Calculated properties

InGa₃Al₂P₆ (space group P3m1) was studied in MACE-MPA-0 (machine-learned potential), where its Hill shear modulus equals 39.31 GPa, its VRH Young's modulus equals 101.3 GPa, its elastic stiffness coefficient c11 equals 133.5 GPa, its elastic stiffness coefficient c12 equals 58.30 GPa, its elastic stiffness coefficient c13 equals 42.93 GPa and its elastic stiffness coefficient c33 equals 165.8 GPa.

Within r²SCAN+rVV10, CuInZrSe3 (space group P21/m) is found to have a mean atomic volume of 23.8 Å³/atom.

ordered ZnS₀.₅Se₀.₅ (space group P3m1) (biaxially strained by -0.5% in the (0001) plane) was studied in DD-RSH-CAM, where its theoretical bandgap equals 3.14 eV.

Within GGA-PBEsol, In₂Al₄P₅As (space group P3m1) is found to have a harmonic mean of the directional hole effective masses of 0.294 m₀, a Hill shear modulus of 39.13 GPa, a VRH Young's modulus of 100.4 GPa, an elastic stiffness coefficient c11 of 136.6 GPa and an elastic stiffness coefficient c12 of 50.90 GPa.